r²SCAN predicts that Zn at the coincidence-site interface formed by Ru(0001) and low (α) quartz SiO2(0001) with O termination (solute in place of Ru, 0.2 Å away from the interface plane, areal density one solute per 0.82 nm², 13:4 cell matching, rotation angle 13.9°, SiO2 in-plane strains of -0.9% and -0.9%) (remark: not checked against measurements; an idealized interface, with no sites tried inside the SiO2; may depend strongly on the coverage) has a solute segregation energy, referenced to a substitutional site in bulk Ru (negative values favour segregation) of -1.03 eV.
GGA-PBEsol predicts that the band of the N-C stretch of CH2 bonded to C and N (mixed with the N-C stretch of CH3 bonded to N; the lower in wavenumber of 2 such; one mode per cell) at the reacting site after the step Ge-H* + Hf(NEtMe)4 → Ge-Hf(NEtMe)3* + HNEtMe on 2×1-reconstructed (100) face of germanium with one hydrogen atom chemisorbed on every dimer atom (lateral cell size 1.3 nm²) (remark: not checked against measurements; the product may have lower forms) has an infrared intensity per cell for polarization perpendicular to the surface of 5.3 km/mol.
HSE06 on r²SCAN geometries predicts that a Ga atom (neighbours O at 1.78, 1.91 and 1.92 Å; H at 1.59 Å; nearest metal Ga at 2.97 Å; 1.59 Å from the defect) at an O vacancy holding one H (charge +1; as H on metal; the missing O was bonded to 4 Ga; nearest metals Ga at 1.9 Å, Ga at 2.2 Å, Ga at 2.3 Å, Ga at 2.5 Å and Ga at 3.3 Å) in amorphous In-Ga oxide (In:Ga = 1:5) (remark: such values missed their lab check; a learned potential made the glass) has a C_Q (e²qQ/h) of ⁷¹Ga of 30.5 MHz and a quadrupolar asymmetry parameter η_Q of 0.74.
optB88-vdW//rev-vdW-DF2 gives the surface dissociation step SiHF3* + * → SiHF2* + F* on Co/Si-terminated CoSi2(110) (remark: the same calculation in rev-vdW-DF2 missed its lab check; it probably has a faster way to split) an intrinsic activation energy of the surface step, from the adsorbed reactant of 0.98 eV and an E_TS relative to the gas-phase reactant of 0.69 eV.
r²SCAN+rVV10 predicts that a surface Si atom (bonded to 3 O, and to C of the adsorbate; 1.4 Å below the adsorbate-free surface's top heavy atom) beside reacted CF2 (turned into CF3 (with F from the slab, on Si)) on α-cristobalite SiO2(101) slab with a surface F density of 4.9 atoms/nm² (adsorbate coverage of 0.61 per nm²) (remark: other products may be lower) has a length of the shortest silicon–oxygen bond of 1.61 angstrom, a d_max(Si–O) of 1.62 angstrom and a surface–adsorbate Si–C bond length of 1.91 angstrom.
RPBE//rev-vdW-DF2 predicts that the reaction (CH3)2NNH2* → N(CH3)2* + NH2* on Mo(110) precovered with 4.5 N(CH3)2 per nm² (simulation cell of 1.12 nm² in the surface plane) (remark: the layer rearranges into a higher form than its reference, and a lower one may exist; only an estimate, as no saddle converged) has a change in transition-state energy from the clean surface, with both energies relative to the gas of 1.83 eV.
LAK with a full core hole on r²SCAN geometries predicts that an O atom (neighbours Ga at 1.84 Å (which has 4 O), Ga at 1.95 Å (5 O), Ga at 2.06 Å (5 O); 3.13 Å from the defect) at an O vacancy (charge 0; the missing O was bonded to 1 In, 1 Ga and 1 Zn; nearest metals Ga at 1.5 Å, In at 1.6 Å, Zn at 2.2 Å, Ga at 3.3 Å and Ga at 3.6 Å) in amorphous In-Ga-Zn-O (In:Ga:Zn = 1:4:1) (spectral broadening 1 eV, measured ZnO peak used as the energy calibration standard) (remark: such values missed their lab check; a learned potential made the glass) has an oxygen K-edge XAS onset (0.25 Mb cross-section threshold) of 532.35 eV, a center of gravity of the O K-edge absorption from 528 to 548 eV of 538.61 eV, an E_peak (O K-edge XAS, peak 1 of 4) of 534.5 eV, an O K-edge photoabsorption peak location (no. 2 of 4) of 539.0 eV, a position of the 3rd of 4 oxygen K-edge X-ray absorption peaks of 541.0 eV and an energy of the 4th of 4 peaks in the oxygen K-edge X-ray absorption spectrum of 543.9 eV.
DD-r²SCAN gives a defect pair of a Si-site vacancy and S substituting for C in 4H-CSi (ground-state structure at each charge state q) (remark: the spin is unsure; not checked against measurements) a lowest principal value of the force dipole tensor at defect charge q = +1, Fermi level at the top of the valence band (positive when it dilates the crystal) of 8.3 eV, an intermediate principal value of the elastic dipole tensor (positive = expansive) for charge state +1, Fermi level at the VBM of 13.4 eV and a maximum eigenvalue of the elastic dipole tensor P_ij for q = +1 and E_F = E_VBM (positive = expansive) of 14.9 eV.
LAK on r²SCAN geometries predicts that an O atom (bonded to 4 In; 3.83 Å from the defect) at an O vacancy holding two H (charge +2; as one H on metal and a hydroxyl; the missing O was bonded to 3 In and 1 Zn; nearest metals In at 2.0 Å, Zn at 2.3 Å, In at 2.4 Å, In at 2.8 Å and Zn at 2.8 Å) in amorphous In-Ga-Zn-O (In:Ga:Zn = 2:1:3) (remark: such values missed their lab check; a learned potential made the glass) has a ¹⁷O C_Q of -2.40 MHz.
BEEF-vdW on rev-vdW-DF2 geometries predicts that an ordered monolayer of the phosphonic acid C8H19O3P (R-PO(OH)2 → RPO3H* + ½ H2, R = octyl) on pristine (10-10) facet of Ru (remark: not checked against measurements; a small difference, which magnifies errors) has a differential reaction energy per molecule from 3.49 to 4.36 molecules/nm² (negative = favorable) of -3.1 eV.
r²SCAN predicts that Cr on Ga's site in zinc-blende GaAs in F-43m (in its lowest form at each charge) has a one third of the trace of the isotropic elastic dipole tensor, Tr(P)/3, in the +1 charge state with the Fermi energy at the valence-band edge (positive if the defect expands the lattice) of 0.2 eV.
PBE0-D3(BJ)//ωB97X-D3(BJ) gives the gas-phase dissociative electron attachment e⁻ + FeCpEt(CO)2 → FeCp(CO)2 + C2H5⁻ (remark: not checked against measurements) a thermochemical threshold E_th(0 K) of 1.91 eV.
RPBE//rev-vdW-DF2 gives the reaction Rh(MeCp)(chd)* → Rh(MeCp)* + chd* on Rh(111) precovered with 5.7 NH per nm² (1.57 nm² cell, chd: 1,3-cyclohexadiene) (remark: DFT didn't follow the whole path; the reactant is unbound in this method, so this means little) an intrinsic activation energy of the surface step, from the adsorbed reactant of 1.60 eV.
RPBE//r²SCAN+rVV10 predicts that the reaction Sn(C2H5)* + 3 F* → Sn vacancy + SnF3(C2H5)(g) at a top Sn atom (originally bonded to 5 O and 1 F) on fluorinated (110) surface of rutile SnO2 bearing 9.3 F atoms per nm² (lateral cell area of 1.29 nm²) (remark: not checked against measurements; a state may be metastable; sensitive to the slab's thickness) has a desorption energy (E_des) of the etch product of 2.27 eV.
ωB97M-V/SMD//B3LYP-D4 predicts that HF2⁻-induced splitting of Si(OH)2F-OSi(OH)3 (SiO2 model cluster) at its Si–O bond under aqueous conditions (cluster-continuum, 1 added explicit waters, etchant at 1 M, addition–elimination via an adduct) (remark: this method missed its lab check; with so few waters the barrier may be far off) has an overall free-energy barrier ΔG‡ (25 °C, largest climb from the reactants or any earlier minimum) of 38.2 kJ mol⁻¹, a log10 of the reaction rate per bond in 1/s from the Eyring equation at 25 °C with 1 M etchant of 6.1 and a log k_2 (Eyring, per bond, k_2 in M⁻¹ s⁻¹, 25 °C, infinite dilution) of 7.7.
HSE gives an O vacancy near the interface of SiO2 on strain-relaxed Si0.25Ge0.75(001) (interface 2, depth 2.9 Å into a-SiO2, 2 silicon neighbors) (remark: one site in one model; one charge is only metastable; this method missed its lab check; includes rebonding) a configuration-coordinate difference ΔQ between the +1 and 0 charge states of 12.0 amu^½ Å.
PBEsol ΔSCF on r²SCAN+rVV10 geometries predicts that a surface As atom (bonded to Ga and 2 In, and to Si of the adsorbate; 0.4 Å below the adsorbate-free surface's top heavy atom) beside reacted SiH2I2 (split into H2ISi (on As) and I (on In)) on clean In0.5Ga0.5As(110) slab (adsorbate coverage of 0.69 per nm²) (remark: its lab check passed, but had no case like this; the alloy is an ordered stand-in; its calibration, in a metal, may not carry over; other products may be lower) has a binding energy E_b of the arsenic 3d5/2 level with respect to the vacuum level of the surface without adsorbates (calibrated to one measured line) of 46.03 eV.
LAK on r²SCAN geometries gives an O atom (bonded to 4 In; 3.97 Å from the defect) at interstitial H (charge +1; as a hydroxyl; nearest metals Ga at 2.5 Å, In at 2.5 Å, Ga at 2.7 Å, In at 2.7 Å and Ga at 3.0 Å) in amorphous indium-gallium oxide (3:1 In:Ga) (remark: such values missed their lab check; a learned potential made the glass; includes a lasting rearrangement of the glass) a ¹⁷O C_Q of 2.18 MHz.
HSE predicts that Pt substituting for Y in Al3N4Y in Cm, #8 (chemically ordered alloy) (remark: spin-orbit coupling matters here, and is left out; less sure for a partly filled d or f shell; the host's gap may be too narrow) has a (-/2-) level relative to the valence band maximum of 2.94 eV and a (-/2-) level's depth below the conduction band minimum of 0.79 eV.
GGA-PBEsol gives W randomly substituted for Al in AlRu in Pm-3m, #221 (defect-to-lattice-site ratio 6.1:100, corresponding to 12% of the aluminum positions) a smallest nearest-neighbour separation between tungsten atoms of 3.06 angstrom, a d_min(W–Al) of 2.91 angstrom, a d_min(W–Ru) of 2.50 angstrom, a smallest nearest-neighbour separation between aluminum atoms of 2.90 angstrom, a d_min(Al–Ru) of 2.54 angstrom and a smallest nearest-neighbour separation between ruthenium atoms of 2.94 angstrom.
r²SCAN gives a Zn atom (bonded to 4 O; 2.99 Å from the defect) at an O vacancy holding two H (charge 0; as two H on metals; the missing O was bonded to 1 In and 3 Zn; nearest metals Zn at 1.8 Å, In at 1.8 Å, Zn at 2.2 Å, Zn at 2.7 Å and In at 3.2 Å) in amorphous indium-zinc oxide (1:2 In:Zn) (remark: not checked against measurements; a learned potential made the glass; with the core hole its sign may differ) an initial-state contribution to the Zn 1s binding energy shift from the average over Zn atoms in the defect-free film of -0.08 eV and a Zn 1s binding energy shift in the initial-state approximation, relative to the same atom without the defect of -0.04 eV.
harmonic transition-state theory on optB88-vdW//rev-vdW-DF2 gives the reaction SiH2I2* → SiHI2* + H* on Si-terminated NbSi2(10-12) precovered with 3.9 N(CH3)2 per nm² (simulation cell of 1.53 nm² in the surface plane) (remark: the same calculation in rev-vdW-DF2 missed its lab check on clean surfaces' barriers; the surface itself rearranges; a bond is so stretched that an adsorbate may be little more than its pieces; the layer rearranges into a higher form than its reference, and a lower one may exist; an adsorbed state may be short-lived; only an estimate, as no saddle converged) a common logarithm of the rate constant of the back reaction in s⁻¹ per site, at 300 °C and unit coverages of 2.5.
HSE06 ΔSCF on r²SCAN+rVV10 geometries gives a C atom (in CHO2; bonded to H and 2 O) of reacted HCOOH (split into CHO2 (on In) and H (on O)) on bare bixbyite In2O3(111) (coverage 0.56 per nm²) (remark: not checked against measurements; other products may be lower; less sure, as electrons probably drifted into a level that the hole pulls down) a C 1s core-level shift relative to C bonded to H and 2 O in gas-phase HCOOH of -1.73 eV.
r²SCAN+rVV10 predicts that a vacuum-separated ZrO2 (101) slab containing 6 cation planes and constructed from the tetragonal structure (space group P42/nmc) (indexed on a 3.6 × 3.6 × 5.2 Å cell, with 2 H2O taken up on each face, doped with 1 Al for Zr and 1 interstitial H per 45 Å² cell, dopants in the outermost cation layer) (remark: not checked against measurements) has a mean effective coordination number (ECoN) of Al of 4.8, an average length of the bonds formed by aluminum of 1.856 angstrom, an average Bader effective charge of Al of 2.51 e, a minimum separation d_min between aluminum and hydrogen atoms of 2.72 angstrom and a mean bond-vector change far from the dopant atoms of 0.01 angstrom.
G0W0 from r²SCAN + r²SCAN+rVV10 relaxation energies gives Ti substituting for Bi in BiSbTe3 in P2/m, #10 (chemically ordered alloy) (remark: an unsure finite-size correction; spin-orbit coupling matters here, and is left out; less sure for a partly filled d or f shell; not converged with the cell's size; not checked against measurements) a (+/0) level relative to the valence band maximum of 0.49 eV.
binary-encounter-Bethe (BEB) theory on G0W0 levels//ωB97X-D3(BJ) predicts that gaseous Fe(CO)3(PF3) (name: tricarbonyl(trifluorophosphine)iron) (remark: not checked against measurements; a ground state's spin is unsure) has a total ionisation cross section σ_ion for 70 eV electrons of 17.9 Å², a total ionisation cross section σ_ion for 100 eV electrons of 18.8 Å², a total ionisation cross section σ_ion for 200 eV electrons of 16.9 Å², a total ionisation cross section σ_ion for 500 eV electrons of 11.0 Å² and a total ionisation cross section σ_ion for 1000 eV electrons of 6.98 Å².
CCSD(T)//ωB97X-D3(BJ) gives the gas-phase protolysis AlF3 + CH3C(O)OH → Al(CH3C(O)O)F2 + HF a heat of reaction ΔH at 298 K of -49.4 kJ mol⁻¹.
rev-vdW-DF2 predicts that an Al(CH3)2 surface species on the mixed Al–Sc termination of Al3Sc(111) with cyclopentadienyl (Cp) preadsorbed at an areal density of 3.0 nm⁻² (simulation cell of 2.03 nm² in the surface plane) (remark: this method missed its lab check on clean surfaces; the surface itself rearranges; may include a further rebuilding of the surface) has a formation energy (reference species: Al(s), CH4(g), H2(g)) of 0.57 eV.
r²SCAN on HSE06 geometries predicts that a defect pair of N substituting for O and C substituting for O in HfO4Zr in Pc, #7 (polar orthorhombic phase, Hf and Zr in alternate (001) planes, charge 0, spin 1/2, on the O site with 2 Hf and 2 Zr at a mean 2.19 Å and the O site with 2 Hf and 2 Zr at a mean 2.19 Å, about C1 symmetry, nucleus: Hf with 6 O at 2.03 to 2.39 Å and 1 C at 2.60 Å, 2.6 Å from the atom with the most spin) has a spin density integrated over the atom's Voronoi cell of 0.047 electrons.
PBEsol ΔSCF on r²SCAN+rVV10 geometries gives a surface Si atom (bonded to 3 N, and to Cl of the adsorbate; 0.5 Å above the adsorbate-free surface's top heavy atom; one of 2 alike) beside reacted AlCl3 (split into AlCl (on N) and 2 × Cl (on Si)) on clean β-Si3N4(10-10) surface (adsorbate coverage of 0.76 per nm²) (remark: its lab check passed, but had no case like this; other products may be lower) a binding energy E_b of the silicon 2p3/2 level with respect to the vacuum level of the surface without adsorbates (calibrated to one measured line) of 108.05 eV and a Si 2p3/2 BE shift from the substrate signal of 0.78 eV.
r²SCAN gives Cd substituting for Ta in N5Ta3 in Cmcm, #63 (8f position, CN = 6 (N), average neighbour distance 2.09 Å) (remark: this charge state isn't settled) a Cd–N nearest-neighbour bond length for charge +3 of 2.12 angstrom, an off-center distance of the Cd dopant, charge state +3 of 0.12 angstrom, a Cd–N nearest-neighbour bond length for charge 0 of 2.07 angstrom, an off-center distance of the Cd dopant, charge state 0 of 0.02 angstrom, a Cd–N nearest-neighbour bond length for charge -3 of 2.10 angstrom and an off-center distance of the Cd dopant, charge state -3 of 0.17 angstrom.
HISS + transition-state theory with a kT/h prefactor gives a dangling bond of O3≡Si• type near the SiO2/Si0.75Ge0.25(001) interface (Si0.75Ge0.25 strained to Si) (3.6 Å into the amorphous SiO2 from interface 2, total charge 0, reaction: Si-H + NH3 → Si-NH2 + H2) (remark: one path at one site in one model; an end point may not be fully relaxed; the products have a lower arrangement; not checked against measurements) a log10 of the ZPE-corrected reverse rate constant in s⁻¹ at 125 °C of -10.4 and a log10 of the ZPE-corrected reverse rate constant in s⁻¹ at 400 °C of -0.6.